Computed values

PBEsol ΔSCF on r2SCAN+rVV10 geometries gives a surface Ti atom (bonded to 5 O, and to F of the adsorbate; 0.8 Å below the adsorbate-free surface's top heavy atom) beside intact adsorbed hexafluoroacetylacetone (enol) on pristine anatase TiO2(101) (adsorbed at a surface density of 0.86 × 10¹⁴ per cm²) (remark: its lab check passed, but had no case like this; at best metastable, as a reacted form is lower; less sure, as electrons probably drifted into a level that the hole pulls down; less sure for a transition metal in a compound) a Ti 2p3/2 chemical shift referenced to the substrate's own Ti 2p3/2 line of -0.19 eV.